First-principles data

RPBE ΔSCF on r2SCAN+rVV10 geometries predicts that a surface Cu atom (bonded to 9 Cu, and to O of the adsorbate; 0.1 Å above the adsorbate-free surface's top heavy atom; one of 3 alike) beside the adsorbed product of the step MoO2Cl2 → MoOCl2* + O* on clean (111) surface of copper (coverage 1.14 per nm²) (remark: its lab check passed, but had no case like this; not fully relaxed in its magnetic state; the product may have lower forms) has a BE(Cu 2p3/2) relative to the Fermi edge with single-line experimental calibration of 932.40 eV and a binding energy offset of the copper 2p3/2 photoemission peak from the substrate's own peak of -0.41 eV.